Computed values

clean W(110), reaction Mo(NtBu)2(NMe2)2 → Mo(NtBu)(NMe2)2* + NtBu* (Mo(NtBu)2(NMe2)2 = bis(tert-butylimido)bis(dimethylamido)molybdenum) at a full inhibitor layer of acetic acid (bound by AcOH → C2H3O2* + ½ H2; 7.4 per nm²), less one molecule per cell,, 1.48 nm² cell, gas at 10 Pa / transition-state theory on r2SCAN+rVV10 (remark: not checked against measurements; a surface atom is drawn up, over an unknown barrier; from a constrained structure, not a true saddle; the final products' energy is unknown; the inhibitors move aside, over an unknown barrier; with estimated vibrations) / log10 of the net rate per site in s⁻¹ at 150 °C, for this reaction in the absence of competing ones: -103.1 / log10 of the net rate per site in s⁻¹ at 250 °C, for this reaction in the absence of competing ones: -84.7 / log10 of the net rate per site in s⁻¹ at 350 °C, for this reaction in the absence of competing ones: -72.1
clean Mo(110), reaction Mo(NMe2)4 → Mo(NMe2)3* + NMe2* (Mo(NMe2)4 = tetrakis(dimethylamido)molybdenum) at a full inhibitor layer of aniline (bound by aniline → C6H6N* + ½ H2; 2.6 per nm²), less one molecule per cell,, 1.54 nm² cell, gas at 10 Pa / transition-state theory on rev-vdW-DF2//r2SCAN+rVV10 (remark: not checked against measurements; an unconfirmed saddle; its electronic state is in doubt; the product can fall back, so it assumes a further step that takes 1 s; with estimated vibrations) / log10 of the net rate per site in s⁻¹ at 150 °C, for this reaction in the absence of competing ones: -12.6 / log10 of the net rate per site in s⁻¹ at 250 °C, for this reaction in the absence of competing ones: -13.5 / log10 of the net rate per site in s⁻¹ at 350 °C, for this reaction in the absence of competing ones: -14.1
amorphous Si3N4 with 4.3 NH2 and 4.3 NH per 100 Å² of surface, reaction Mo(CO)6 → MoC6O6(NH2)* (in which the surface's Si-N bond parts, with what it took from the surface in brackets) at a full inhibitor layer of 1,2,4-triazole (bound by triazole + NH2* → C2H2N3* + NH3; 3.4 per nm²), 1.16 nm² cell, gas at 10 Pa / transition-state theory on ωB97M-V//r2SCAN+rVV10 (remark: not checked against measurements; its edge-sharing tetrahedra may be unusually reactive; one patch of a glass that a learned potential made; the slab has a lower form; with estimated vibrations) / log10 of the net rate per site in s⁻¹ at 150 °C, for this reaction in the absence of competing ones: -18.0 / log10 of the net rate per site in s⁻¹ at 250 °C, for this reaction in the absence of competing ones: -14.6 / log10 of the net rate per site in s⁻¹ at 350 °C, for this reaction in the absence of competing ones: -12.4
pristine (100) surface of TiN, reaction HBpin → C6H12BO2* + H* (by C-H scission, with the H going to the surface's N; HBpin = pinacolborane), 1.16 nm² cell, gas at 10 Pa / transition-state theory on optB88-vdW//r2SCAN+rVV10 (remark: r2SCAN+rVV10 missed its lab check on sticking probabilities; the product can fall back, so it assumes a further step that takes 1 s; with estimated vibrations) / log10 of the net rate per site in s⁻¹ at 150 °C, for this reaction in the absence of competing ones: -14.5 / log10 of the net rate per site in s⁻¹ at 250 °C, for this reaction in the absence of competing ones: -11.6 / log10 of the net rate per site in s⁻¹ at 350 °C, for this reaction in the absence of competing ones: -11.2 / log10 of the net rate per site in s⁻¹ at 450 °C, for this reaction in the absence of competing ones: -11.4
amorphous HfO2 with 6.7 OH per nm², reaction O-H* + PH3 → O-PH2* + H2, 1.19 nm² cell, gas at 10 Pa / transition-state theory on r2SCAN+rVV10 (remark: this method missed its lab check on sticking probabilities; a lower path may exist; one patch of a glass that a learned potential made; with estimated vibrations) / log10 of the net rate per site in s⁻¹ at 150 °C, for this reaction in the absence of competing ones: -21.4 / log10 of the net rate per site in s⁻¹ at 250 °C, for this reaction in the absence of competing ones: -17.1 / log10 of the net rate per site in s⁻¹ at 350 °C, for this reaction in the absence of competing ones: -14.2 / log10 of the net rate per site in s⁻¹ at 450 °C, for this reaction in the absence of competing ones: -12.0
amorphous WO3 with 4.1 OH per nm² (a model of tungsten's native oxide), reaction RuCpEt(CO)2 → Ru(C5H5)(CO)2* + Et* (RuCpEt(CO)2 = dicarbonyl(cyclopentadienyl)(ethyl)ruthenium), 1.46 nm² cell, gas at 10 Pa / transition-state theory on rev-vdW-DF2//r2SCAN+rVV10 (remark: this method missed its lab check on sticking probabilities; from a constrained structure, not a true saddle; one patch of a glass that a learned potential made; the product can fall back, so it assumes a further step that takes 1 s; with estimated vibrations) / log10 of the net rate per site in s⁻¹ at 150 °C, for this reaction in the absence of competing ones: -16.2 / log10 of the net rate per site in s⁻¹ at 250 °C, for this reaction in the absence of competing ones: -15.8 / log10 of the net rate per site in s⁻¹ at 350 °C, for this reaction in the absence of competing ones: -15.5 / log10 of the net rate per site in s⁻¹ at 450 °C, for this reaction in the absence of competing ones: -15.3
amorphous SiO2 surface bearing 4.1 OH groups per nm², reaction [C6H4N3]* + MoCl5 → Cl* + [C6H4N3]MoCl4 at a full inhibitor layer of benzotriazole (bound by benzotriazole + OH* → C6H4N3* + H2O; 2.1 per nm²), 1.45 nm² cell, gas at 10 Pa / transition-state theory on HSE06-D3(BJ)//r2SCAN+rVV10 (remark: not checked against measurements; from a constrained structure, not a true saddle; one patch of a glass that a learned potential made; the slab has a lower form; with estimated vibrations) / log10 of the net rate per site in s⁻¹ at 250 °C, for this reaction in the absence of competing ones: -11.4 / log10 of the net rate per site in s⁻¹ at 400 °C, for this reaction in the absence of competing ones: -9.1 / log10 of the net rate per site in s⁻¹ at 550 °C, for this reaction in the absence of competing ones: -7.5
bare Ru(0001), reaction Hf(NEtMe)4 → C12H31HfN4* + H* (by C-H scission; Hf(NEtMe)4 = tetrakis(ethylmethylamido)hafnium) at a full inhibitor layer of acetylacetone (enol) (bound by Hacac → C5H7O2* + ½ H2; 2.5 per nm²), 1.57 nm² cell, gas at 10 Pa / transition-state theory on r2SCAN+rVV10 (remark: not checked against measurements; a product has no bond to the surface, and might desorb; an unconfirmed saddle; assumes that the H is carried off; the inhibitors move aside, over an unknown barrier; with estimated vibrations) / log10 of the net rate per site in s⁻¹ at 150 °C, for this reaction in the absence of competing ones: -12.2 / log10 of the net rate per site in s⁻¹ at 250 °C, for this reaction in the absence of competing ones: -11.2 / log10 of the net rate per site in s⁻¹ at 350 °C, for this reaction in the absence of competing ones: -10.5
amorphous Al2O3 surface bearing 7.2 OH groups per nm², reaction O-[C3H9Si]* + Mo(NMe2)4 → O-Mo(NMe2)3* + [C3H9Si]NMe2 (Mo(NMe2)4 = tetrakis(dimethylamido)molybdenum) at a full inhibitor layer of (dimethylamino)trimethylsilane (bound by SiMe3(NMe2) + H* → SiC3H9* + C2H7N; 2.7 per nm²), less one molecule per cell,, 1.11 nm² cell, gas at 10 Pa / transition-state theory on rev-vdW-DF2//r2SCAN+rVV10 (remark: not checked against measurements; an unconfirmed saddle; one patch of a glass that a learned potential made; the separated products may be too high; the slab has a lower form; with estimated vibrations) / log10 of the net rate per site in s⁻¹ at 150 °C, for this reaction in the absence of competing ones: -20.9 / log10 of the net rate per site in s⁻¹ at 250 °C, for this reaction in the absence of competing ones: -17.8 / log10 of the net rate per site in s⁻¹ at 350 °C, for this reaction in the absence of competing ones: -15.6
amorphous TiO2 surface bearing 4.1 OH groups per nm², reaction O-[C3H9Si]* + HfCl4 → O-HfCl3* + [C3H9Si]Cl at a full inhibitor layer of (dimethylamino)trimethylsilane (bound by SiMe3(NMe2) + H* → SiC3H9* + C2H7N; 3.4 per nm²), 1.46 nm² cell, gas at 10 Pa / transition-state theory on rev-vdW-DF2//r2SCAN+rVV10 (remark: not checked against measurements; from a constrained structure, not a true saddle; includes a rearrangement of the surface; one patch of a glass that a learned potential made; the top may be a constrained point on the way into the layer; with estimated vibrations) / log10 of the net rate per site in s⁻¹ at 150 °C, for this reaction in the absence of competing ones: -4.3 / log10 of the net rate per site in s⁻¹ at 250 °C, for this reaction in the absence of competing ones: -3.6 / log10 of the net rate per site in s⁻¹ at 350 °C, for this reaction in the absence of competing ones: -3.1
Cu2O(100) with 5.6 bridging OH/nm² (model of native copper oxide), reaction MoF6 → MoF5* + F*, 1.43 nm² cell, gas at 10 Pa / transition-state theory on rev-vdW-DF2//r2SCAN+rVV10 (remark: this method missed its lab check on sticking probabilities; a spin crossing wasn't calculated; a structure isn't fully relaxed; an electron probably moves on adsorption; the adsorbed molecule is an ion; the product can fall back, so it assumes a further step that takes 1 s; with estimated vibrations) / log10 of the net rate per site in s⁻¹ at 150 °C, for this reaction in the absence of competing ones: -6.8 / log10 of the net rate per site in s⁻¹ at 250 °C, for this reaction in the absence of competing ones: -6.6 / log10 of the net rate per site in s⁻¹ at 350 °C, for this reaction in the absence of competing ones: -7.5 / log10 of the net rate per site in s⁻¹ at 450 °C, for this reaction in the absence of competing ones: -8.2
clean Cu(111), reaction HfCl4 → HfCl3* + Cl* at a full inhibitor layer of CF3COOH (bound by CF3COOH → C2O2F3* + ½ H2; 6.1 per nm²), 1.48 nm² cell, gas at 10 Pa / transition-state theory on optB88-vdW//r2SCAN+rVV10 (remark: not checked against measurements; the inhibitors move aside, over an unknown barrier; the top may be a constrained point on the way into the layer; with estimated vibrations) / log10 of the net rate per site in s⁻¹ at 150 °C, for this reaction in the absence of competing ones: -19.2 / log10 of the net rate per site in s⁻¹ at 250 °C, for this reaction in the absence of competing ones: -15.5 / log10 of the net rate per site in s⁻¹ at 350 °C, for this reaction in the absence of competing ones: -13.0